With vdW-DF-cx, we obtain for the (001) surface of NbMoSi (space group Pnma) (12.0 Å film) an electron work function of 4.26 eV.
With HISS, we obtain for the (11-20) C40 vanadium disilicide surface (5.3 Å thick layer) an electronic DOS in a window of about ±0.2 eV centered on the Fermi energy of 0.271 states/eV per atom.
With optB88-vdW, we obtain for Pb substituting for In (site 3 of 3) in YIn6GaN8 (space group P-42m) (1 in 12) (remark: doubtful: it includes the strain energy of another functional's geometry) a substitutional energy of 1.65 eV.
With vdW-DF2, we obtain for the point defect Zr_{Ga} (q = 0) in Zr5Ga2Sb (space group Fmmm) (32-atom host supercell) an electronic DOS in a window of about ±0.4 eV centered on the Fermi energy of 0.980 states/eV per atom.
With LAK, we obtain for rock-salt MgSe (space group Fm-3m) a median energy of optical excitations of 6.680 eV.
With HISS, we obtain for the (101) BaMn2Ge2 surface (space group I4/mmm) (3.8 Å thick layer) a calculated band gap Eg of 0.00 eV.
Calculations on the point defect Mo_{Ti} in TiIrRhIn (space group I-4m2) (1/8 substitution) with GGA-PBEsol (remark: doubtful) yield a M_tot per cell of 0.779 μ_B.
Calculations on β-Sr2SiO4 (space group P21/c) with DD-RSH-CAM yield a calculated widest band gap in the vicinity of the Fermi level of 8.437 eV and a calculated energy gap between occupied and unoccupied states of 8.437 eV.
Calculations on ScAg3Zn8 (space group P3m1) with r²SCAN yield a theoretical density of 8.001 g cm⁻³, an average nearest-neighbor distance ⟨dNN⟩ of 2.647 Å, an average distance d_avg from Sc to the 16 nearest atoms of 3.009 Å and an average distance d_avg from Ag to the 16 nearest atoms of 3.008 Å.
Calculations on Ba2Te2Se3S (space group Amm2) with r²SCAN yield a theoretical density of 5.343 g cm⁻³, an average nearest-neighbor distance ⟨dNN⟩ of 2.897 Å, an average distance d_avg from Se to the 2 nearest atoms of 2.784 Å and an average distance d_avg from S to the 2 nearest atoms of 2.671 Å.
Calculations on the (110) TaAu5 surface (space group C2/m) (11.1 Å thick layer) with GGA-PBEsol yield an electron work function of 5.06 eV.
Calculations on the (010) Pb5CdS6 surface (space group C2/m) (6.2 Å thick layer) with HISS yield an E_vac − E_CBM of 4.29 eV.
Calculations on the (100) CsK2Au2 surface (space group Cmc21) (7.7 Å thick layer) with HSE06 yield an electron work function of 1.89 eV.
Calculations on the point defect V_{S} (q = 0) (site 2 of 4) in MgPb6S7 (space group P-1) (28-atom host supercell) with OFR2 yield a calculated widest band gap in the vicinity of the Fermi level of 0.547 eV and a calculated energy gap between occupied and unoccupied states of 0.547 eV.
Calculations on the point defect Sb_{Sn} (site 2 of 2) in Sn2PtS3Se3 (space group P3m1) (1/8 substitution) with r2SCAN+D3(BJ) yield a substitutional energy of 1.06 eV.
With HSE06, we obtain for the (100) SrNiGe2 surface (space group Cmmm) (10.3 Å thick layer) an electron work function of 3.56 eV.